DFT results

Task: estimate the RPBE//r2SCAN+rVV10 result for the removal of one surface atom as ZnF2(g) on fluorinated (0001) face of wurtzite-structure ZnO bearing 5.6 fluorine bridges per square nanometer, plus 2 fluorine atoms in place of each of 2.8 oxygen atoms per square nanometer (1.08 nm² supercell) (remark: not checked against measurements; a rebuilt layer, which a real surface needn't reach; an upper bound; the polar slab has an unscreened field).
Answer: energy required for removal at the least strongly held site found, any ligands being taken from the surface 2.06 eV

Q: What does ωB97M-V/SMD//B3LYP-D4 give for the fifth transition state in the aqueous cleavage of the Si-N bond of Si(NH2)2(OH)-NHSiH3 (a cluster model of silicon nitride) by HF2⁻ with NH4⁺ (3 further explicit waters, etchant at 1 mol/L, its parts already together, associative path; at this point: H transfer)?
A: The Wiberg bond index of the Si–N bond to the leaving group is 0.45, the IAO-derived charge of the silicon center is 1.84 e and the IAO-derived partial atomic charge on the N being displaced is -0.93 e.

Task: estimate the rev-vdW-DF2//r2SCAN+rVV10 result for atomic H adsorbed on GaAs(100)-(2×2), ending in As dimers with one H each (coverage 0.78 per nm², reacted: H2 (with H from the surface, unbound)) (remark: not checked against measurements; other products may be lower).
Answer: ΔE_ads, reactive, from the gas phase (exothermic < 0) -1.78 eV

Q: What does TASK on r2SCAN+rVV10 geometries give for the short-circuited Au(111)/Pca2_1-Hf0.5Zr0.5O2(001)/Au(111) heterostructure (8-cation-layer film, cation-ordered, fcc Au electrodes strained to the film's lattice, monodomain, sharp interfaces, polarization referenced to the cubic fluorite phase) (remark: the same calculation in HSE06 missed its lab check; an electrode reconstructed)?
A: The electron barrier height for polarization directed away from the interface is 3.35 eV, the n-type SBH (polarization into the interface) is 3.31 eV, the hole Schottky barrier height with polarization pointing away from the interface is 2.06 eV and the hole SBH at the interface on the head side of the polarization vector is 2.10 eV.

Q: What does r2SCAN+rVV10 give for the SiH2Cl2 adsorption complex on OH-covered amorphous InGaZnO4, with 6.9 OH groups/nm² (0.86 intact molecules per nm²) (remark: one small patch, and a learned potential made the glass; the surface is metastable, as it has a lower form; at best metastable, as a reacted form is lower in r2SCAN+rVV10)?
A: The net Bader charge of the adsorbate is 0.03 e and the vacuum-level change caused by the adsorbate is 0.33 eV.

Q: What does r2SCAN give for a Zn atom (neighbours O at 1.96, 2.02 and 2.15 Å; H at 1.62 Å; nearest metal Zn at 2.81 Å; 1.62 Å from the defect) at interstitial H (charge -1; as H on metal; nearest metals Zn at 1.6 Å, Zn at 1.7 Å, Zn at 2.2 Å, Zn at 2.8 Å and Zn at 3.2 Å) in amorphous gallium zinc oxide with an atomic Ga:Zn ratio of 1:5 (remark: such values missed their lab check; a learned potential made the glass; usually not the lowest form at this charge; includes a lasting rearrangement of the glass)?
A: The ⁶⁷Zn NMR quadrupolar coupling parameter C_Q is -20.1 MHz and the electric field gradient asymmetry parameter is 0.68.

Task: estimate the ωB97M-V//ωB97X-D3(BJ) result for gaseous GeClI (name: chloroiodogermylene).
Answer: vertical ionization energy 9.51 eV

Q: What does r2SCAN+rVV10 give for Cu(111) + 18.2 Br/nm² (adsorbed on the bare surface) (0.66 nm² supercell) (remark: a rebuilt layer, which a real surface needn't reach; from a provisional projection)?
A: The mean ICOHP of the intact Cu–Cu back bonds before modification, for surface Cu bonded to 2 Br of the added atoms is -0.84 eV and the post-modification mean ICOHP of surviving Cu-Cu back bonds at surface Cu bonded to 2 added Br is -0.80 eV.

Task: estimate the a collision-limit estimate on ωB97M(2)//PBE0-D3(BJ) result for the gas-phase reaction PBr2 → PBr + Br (remark: not checked against measurements).
Answer: upper bound on log10(k∞/s⁻¹) at 200 °C -12.9, upper bound on log10(k∞/s⁻¹) at 300 °C -7.9 and upper bound on log10(k∞/s⁻¹) at 400 °C -4.4

Q: What does r2SCAN give for C_{i} migration in Al2Cu (I4/mcm) (at the highest-energy transition state for diffusion along [001], C coordinated by 5 Al and 2 Cu)?
A: The Bader charge on C is -2.70 e and the Bader atomic volume of carbon is 16.9 Å^3.

Task: estimate the ωB97M-V//ωB97X-D3(BJ) result for the gas-phase dissociation FeCp2⁻ → FeCp + Cp⁻ (remark: not checked against measurements; a ground state's spin is unsure; the ion is at best metastable).
Answer: ΔE of dissociation at 0 K 2.46 eV

Task: estimate the DD-PBE0 on HSE06 geometries result for the V_{Ti} defect in rutile TiO2 (charge -3, spin 1/2, about C1 symmetry, nucleus: O with 3 Ti at 1.93 to 2.01 Å, 2.66 Å from the atom with the most spin) (remark: this charge is never the stable one).
Answer: Fermi contact hyperfine coupling a_iso of ¹⁷O -4.45 MHz, ¹⁷O axial hyperfine parameter b with A∥ = a + 2b -4.35 MHz and Voronoi spin population of the atom 0.024 electrons

Task: estimate the DD-PBE0 on HSE06 geometries result for the Mn_{Si} defect in diamond cubic Si (charge 0, spin 3/2, about C3v symmetry, nucleus: Si with 3 Si at 2.33 to 2.34 Å and 1 Mn at 2.42 Å, 2.42 Å from the atom with the most spin) (remark: may be spin-contaminated; the isotropic part lacks core polarization).
Answer: A_iso(²⁹Si) 14.9 MHz and anisotropic HF interaction constant b for ²⁹Si (defined by A∥ = a + 2b) -1.79 MHz

Task: estimate the harmonic transition-state theory on RPBE//rev-vdW-DF2 result for the reaction Rh(acac)(cod)* + O* → Rh(cyclo[CCH2CH2CHCHCH2CH2CH])(acac)* + OH* on Rh(211) (acac: acetylacetonate, cod: 1,5-cyclooctadiene).
Answer: log10 of the forward rate coefficient in s⁻¹ per surface site at 200 °C, for unit coverages of the reactants 1.1, log10 of the forward rate coefficient in s⁻¹ per surface site at 300 °C, for unit coverages of the reactants 3.3, log10 of the forward rate coefficient in s⁻¹ per surface site at 400 °C, for unit coverages of the reactants 4.8 and log10 of the reverse rate coefficient in s⁻¹ per surface site at 300 °C, for unit coverages of the reacting species -4.5

Q: What does B2GP-PLYP-D3(BJ)//ωB97X-D3(BJ) give for gaseous Ru(acac)⁻ (quintet, anion of: (acetylacetonato)ruthenium) (remark: the triplet is spin-contaminated, so the true gap may differ much)?
A: The ΔE_elec(triplet − quintet) is 0.35 eV.

Task: estimate the B2GP-PLYP-D3(BJ)//ωB97X-D3(BJ) result for gaseous SeO2Cl2 (name: dichlorodioxoselenium).
Answer: electron affinity E(optimized neutral) − E(optimized anion) 3.63 eV

Q: What does transition-state theory on rev-vdW-DF2//r2SCAN+rVV10 give for tetrakis(tert-butoxo)hafnium adsorbed on a full inhibitor layer of butanal (bound by butanal → C4H7O* + ½ H2; 4.0 per nm²) on clean (110) surface of tungsten (surface cell area 1.48 nm², p = 10 Pa) (remark: not checked against measurements; with estimated vibrations)?
A: The lg θeq for molecular adsorption at 250 °C, with no reactions considered is -12.1.

Q: What does r2SCAN+rVV10 give for the reaction O-H* + O-SiH2I* → (O)2SiH2* + HI (later ligand exchange; following O-H* + SiH2I2 → O-SiH2I* + HI; the grafted Si is bonded to one O of the surface) on amorphous SiO2 surface with an OH density of 4.1 nm⁻² (1.45 nm² supercell) (remark: one patch of a glass that a learned potential made)?
A: The zero-point energy correction to the activation energy is 0.02 eV and the ΔE_ZPE of the reaction, with the products at infinite separation is -0.13 eV.

Task: estimate the B2GP-PLYP-D3(BJ)//ωB97X-D3(BJ) result for the electron-attachment-induced cleavage of vapor-phase TeOF3 into neutral TeF3 and the atomic oxygen anion (remark: not checked against measurements).
Answer: thermochemical threshold at 0 K 1.45 eV

Task: estimate the ωB97M-V//r2SCAN+rVV10 result for the reaction Ru(dmbd)(CO)3 → Ru(dmbd)(CO)2* + CO (Ru(dmbd)(CO)3 = tricarbonyl(2,3-dimethylbutadiene)ruthenium) on amorphous Ta2O5 surface with an OH density of 4.7 nm⁻² (surface cell area 1.27 nm²) (remark: r2SCAN+rVV10 missed its lab check on barriers; one patch of a glass that a learned potential made; other bonds change too; the slab has a lower form).
Answer: ΔE‡ (from the adsorbed state) 1.66 eV and ΔETS (vs. separated reactants) 0.47 eV

Q: What does rev-vdW-DF2 give for CH3NHCH2(ads) on Co(0001)?
A: The net Bader charge of the adsorbate is -0.19 e, the ΔWF on adsorption, 0.85 nm² per adsorbate is -1.25 eV and the highest adsorbate normal-mode frequency (harmonic approximation) is 3353 cm^-1.

Task: estimate the ωB97X-D3(BJ) result for gaseous OsO3⁻ (doublet, anion of: osmium trioxide).
Answer: harmonic frequency 1 of 6 (lowest to highest) 143 cm^-1, harmonic frequency 2 of 6 (lowest to highest) 199 cm^-1, harmonic frequency 3 of 6 (lowest to highest) 299 cm^-1, harmonic frequency 4 of 6 (lowest to highest) 866 cm^-1, harmonic frequency 5 of 6 (lowest to highest) 907 cm^-1 and harmonic frequency 6 of 6 (lowest to highest) 1017 cm^-1

Task: estimate the PBE0-D3(BJ)//ωB97X-D3(BJ) result for gaseous Ru(EtCp)2 (name: bis(ethylcyclopentadienyl)ruthenium) (remark: an electronic state is unsure).
Answer: vertical ionization energy 6.96 eV

Task: estimate the HSE06 on r2SCAN+rVV10 geometries result for polar orthorhombic (Pca21) HfO2 with La on 12.5% of the cation sites and Mo on 6.25% of the cation sites (zero external stress, single Hf26La4Mo2O64 SQS cell, concerted ferroelectric switching via tetragonal geometry) (remark: not checked against measurements; the tetragonal structure is distorted; the reversed state isn't stable).
Answer: energy barrier to the tetragonal phase 11.7 meV per formula unit